First-principles data

compound; symmetry; case; measured; theory; result
Li4Zn2GaSbS8; P1; -; -; r²SCAN+rVV10; computed band gap 1.82 eV
Pt5Cu3P2; I4/mmm; -; -; r²SCAN; "shear modulus 56 GPa; Young's modulus 154 GPa"
ScSbO4; P2_1/c; -; -; r²SCAN+rVV10; "density 5.44 g/cm³; energy above competing phases -80 meV/atom; cohesive energy 5.69 eV/atom"
(011) W2C surface; Pnnm; slab: large; -; RPBE; adsorption energy of H by RPBE -0.46 eV
MgRuB2; Pnma; (201) surface; -; r²SCAN; surface energy 1.92 J/m2
Ru2VGa; Fm-3m; (331) surface; -; r²SCAN+rVV10; surface energy 3.24 J/m2
epsilon-MoO3; -; -; MoO3 (rhombic, Pnma): density 4.7 g/cm³; r²SCAN+U; "density 4.61 g/cm³; energy above competing phases 29 meV/atom"
CsAlOTe; Cmcm; -; -; r²SCAN+rVV10; volume 30.3 Å³/atom
CaBiMgO2(AsO4); Pnma; -; -; HSE06; computed band gap 4.69 eV
Y2N; R-3m; He_i; -; r²SCAN; "binding energy of one added He atom -1.46 eV; volume that one added He atom takes up 3.7 Å³; change of the cell's net moment with one He atom added 0.96 μB"
Na17BaMg18RhBi17; Cm; -; -; r²SCAN+rVV10; computed band gap 0.00 eV
Na2TaW5N8; Pmmn; -; -; r²SCAN; bulk modulus 251 GPa
1T-VS2; P-3m1; -; -; r²SCAN+D4; bulk modulus 41 GPa
Eu2Te4O11; C2/c; (001) surface; -; r²SCAN; surface energy 0.29 J/m2
CuGaSiTe2Se2; C2; -; -; r²SCAN+rVV10; bulk modulus 43 GPa
(111) PdPtIn2 surface; Fm-3m; -; -; r²SCAN; surface energy 0.91 J/m2